Simulation summary

- SrNiRuGe2 (I-4m2), +1.5% biaxial strain in the (001) plane: r²SCAN+rVV10 DOS within ~0.2 eV of EF 0.394 states/eV per atom, E(ε) − E(0) 4.643 meV per atom, average in-plane stress (σxx + σyy)/2 (tensile > 0) 2.668 GPa
- Zr2WSi6 (C222): DFT (LDA) DOS within ~0.2 eV of EF 0.244 states/eV per atom
- HfWS2Se2 (No. 12), on the lattice of HfTiS2Se2: DFT-r2SCAN DOS within ~0.2 eV of EF 0.643 states/eV per atom
- Hg2Ga2S3Se (No. 8): MS-B86bl DOS within ~0.2 eV of EF 0.376 states/eV per atom
- BaCaCuAl (No. 160), on the lattice of BaCaCuGa: DFT-PBEsol DOS within ~0.2 eV of EF 0.834 states/eV per atom, ⟨vF⟩ 3.163 10⁵ m/s, direction-averaged Drude plasma frequency 2.981 eV, ab-plane unscreened plasma frequency 3.119 eV, intraband plasma frequency ωp (E ∥ c) 2.683 eV, (ρλ)_avg over directions 22.70 10⁻¹⁶ Ω m²
- Cr6PdPtN2 (No. 225), +2.25% shear strain between [001] and [110]: DFT-HSE06 DOS within ~0.2 eV of EF 0.304 states/eV per atom, spin polarization near the Fermi level 15.19 %, maximum site-projected spin moment 2.023 μ_B, E(ε) − E(0) -341.4 meV per atom, stress in shear 3.292 GPa
- Ta2V2CN3 (No. 6): DFT (LDA) DOS within ~0.2 eV of EF 0.519 states/eV per atom
- MoRu3Si4 (No. 146): HISS DOS within ~0.2 eV of EF 0.334 states/eV per atom
- Ga4N3As (No. 156): r²SCAN+D3(BJ)-ATM DOS within ~0.2 eV of EF 0.094 states/eV per atom
- Ge3Sn6C (No. 160): DFT-PBEsol DOS within ~0.2 eV of EF 0.155 states/eV per atom
- CuAg (P-6m2): TPSS DOS within ~0.2 eV of EF 0.307 states/eV per atom, ⟨vF⟩ 11.18 10⁵ m/s
- Mn3ZnC (No. 221), +2.4% biaxial strain in the (110) plane: DFT-HSE06 DOS within ~0.2 eV of EF 0.159 states/eV per atom, spin polarization near the Fermi level 24.62 %, maximum site-projected spin moment 3.754 μ_B, average in-plane stress (σxx + σyy)/2 (tensile > 0) 5.380 GPa; vs experiment: unstrained Mn3ZnC (cubic, Pm-3m): ordered moment 1.6 μB (for Mn, ferromagnetic cubic phase, between 233 K and 380 K)